Simulation summary

Compound; Case; Method; Remark; Areal density of contacts from the film's Y to the electrode's Ta [per nm²]; Shortest length of contacts from the film's Y to the electrode's Ta [Å]; Mean length of contacts from the film's Y to the electrode's Ta [Å]
a shorted capacitor of wurtzite Al0.75Y0.25N (0001) between Ta-ended TaC(111) electrodes; 8 cation planes thick, ordered alloy with zigzag chains of the rarer cation, rock-salt TaC strained to fit the film, abrupt single-domain model, at the interface that the polarization points toward; r2SCAN+rVV10; "not checked against measurements; the electrode is strained by up to 6.2%"; 8.1; 3.25; 3.26